First-principles data

1. zirconium diselenide [Fm-3m, no. 225]: DFT (LDA) (remark: doubtful) density of states within about 0.2 eV of the Fermi level 0.526 states/eV per atom
2. Hg3SSeTe [P3m1]: PBE+D3 volume 30.2 Å³ per atom
3. L11 CuPt [R-3m, no. 166]: DFT-PBEsol volume 13.5 Å³ per atom
4. MoCo [Pm-3m]: DFT-PBE density of states within about 0.2 eV of the Fermi level 1.459 states/eV per atom, mean Fermi velocity 3.302 10⁵ m/s, spin polarisation near the Fermi level -17.39 %, largest spin moment on one atom 1.527 μB, energy relative to the P4/mmm structure 134.7 meV/atom
5. Li2NbAsO6 [R3, no. 146]: MACE-MPA-0 (machine-learned potential) elastic constant C44 13.48 GPa, Poisson's ratio (Hill average) 0.319, longitudinal speed of sound in a polycrystal 5.206 km/s, transverse speed of sound in a polycrystal 2.684 km/s, elastic Debye temperature 404.2 K
6. MgHgSeTe [R3m, no. 160]: DFT-PBEsol (remark: doubtful: the gap is so narrow that the bands may be inverted) mean electron effective mass 0.04 electron masses
7. In4Sb3P [P-43m, no. 215]: DFT-r2SCAN shear modulus (Hill average) 24.08 GPa, Young's modulus (Hill average) 61.88 GPa, elastic constant C11 69.85 GPa, elastic constant C12 36.99 GPa, elastic constant C44 31.12 GPa, Poisson's ratio (Hill average) 0.285
8. Ag2PdAl [P3m1], at 2.5 GPa: SCAN (remark: doubtful) mean Fermi velocity 9.099 10⁵ m/s
9. palladium pernitride [I4_1/amd, no. 141]: SevenNet-l3i5 (machine-learned potential) formation energy 1.82 eV per atom
10. Ba2STe [R-3m, no. 166], biaxially strained by -1.5% in the (0001) plane: DFT-r2SCAN energy relative to the unstrained cell 3.448 meV/atom, mean in-plane stress, positive in tension -0.918 GPa
11. InGaO3 [R3c, no. 161], constrained to the BiGaO3 lattice: HSE06@PBE theoretical band gap 2.64 eV [observed: unstrained InGaO3 (β-Ga2O3 type, C2/m): band gap 3.3 eV (approximate)]
12. trirutile cobalt tantalate, +1.5% axial strain in the [100] direction: SCAN largest spin moment on one atom 2.678 μB
13. SiAsCl [Ima2, no. 46]: PBE+D3(BJ) volume 26.7 Å³ per atom
14. PtAgCuAl [Pmmm, no. 47], -1% axial strain in the [010] direction: MACE-MPA-0 (machine-learned potential) volume 14.6 Å³ per atom
15. RbKS3 [Cmc2_1, no. 36]: HSE06@PBE theoretical smallest direct gap 2.452 eV
16. HgMnSi [F-43m], on the lattice of AuMnSi: DFT-r2SCAN lowest optical phonon at the zone centre (negative if imaginary) 200.7 cm⁻¹
17. Sr2TiNbO6 [P4/mmm]: PET-OMat-S (machine-learned potential) volume 13.0 Å³ per atom
18. AgIn [P-6m2, no. 187], biaxially strained by +4.5% in the (0001) plane: DFT-PBE density of states within about 0.2 eV of the Fermi level 0.320 states/eV per atom, mean Fermi velocity 11.24 10⁵ m/s, mean in-plane stress, positive in tension 2.280 GPa
19. CdGe2I6 [P-3m1], +2.25% shear strain between [11-20] and [1-100]: DFT (LDA) theoretical smallest direct gap 1.942 eV
20. wurtzite GaN [P63mc]: DFT-PBE lowest optical phonon at the zone centre (negative if imaginary) 137.5 cm⁻¹, mean electronic relative permittivity 6.013 [observed: electronic permittivity 5.35 (hexagonal, 298 K)]
21. Hf2N2O [Cm, no. 8], strained +2.25% in shear between [010] and [100]: DFT-PBE hole mass (harmonic mean over directions) 1.278 m_e
22. NbWReS6, 2D sheet: DFT (LDA) electron affinity 4.72 eV
23. Cr4OSe3Cl4 [Pmm2, no. 25]: DFT-PBE (remark: doubtful) density of states within about 0.4 eV of the Fermi level 0.252 states/eV per atom, spin polarisation near the Fermi level 93.66 %
24. Fe5Co3Mn2 [P4/mmm, no. 123]: WC theoretical band gap 0.00 eV
25. CdZnSeTe [P3m1, no. 156], constrained to the MgZnSeTe lattice: DFT-PBEsol mean distance to the nearest neighbour 2.516 Å, mean distance from the Cd site to its 4 nearest neighbours 2.654 Å
26. W2MoC3 [P-6m2], +1% uniaxial strain along [11-20]: DFT-PBE density of states within about 0.2 eV of the Fermi level 0.180 states/eV per atom, energy relative to the unstrained cell 1.701 meV/atom, uniaxial stress, positive in tension 5.654 GPa
27. Al2TeSe [R3m]: optB88-vdW hole mass (harmonic mean over directions) 0.348 m_e
28. Sr2LaRuO6 [R-3]: SevenNet-l3i5 (machine-learned potential) volume 15.2 Å³ per atom
29. Pb5CdTe6 [C2/m, no. 12], +3% axial strain in the [010] direction: HSEsol theoretical band gap 1.04 eV
30. Al2AsSb [R3m, no. 160], biaxially strained by +2% in the (11-20) plane: DFT-PBE volume 27.6 Å³ per atom
31. ScAlS2Se [P2/m, no. 10]: PET-OMat-S (machine-learned potential) lowest optical phonon at the zone centre (negative if imaginary) 72.69 cm⁻¹
32. La2HgSnO6 [P4/mmm, no. 123]: MACE-MPA-0 (machine-learned potential) formation energy -1.99 eV per atom